First-principles data

tetragonal AuCuIn4 (I422) by DFT-PBE -> volume 21.7 Å³ per atom
HfSiN2 (P4/mmm) by r2SCAN+rVV10 -> volume 11.0 Å³ per atom
Pt2Bi (P4/nmm), -0.5% biaxial strain in the (100) plane by DFT-PBE -> volume 20.0 Å³ per atom
cubic Mg4TiSiO8 (F-43m) by DFT-PBEsol -> volume 10.0 Å³ per atom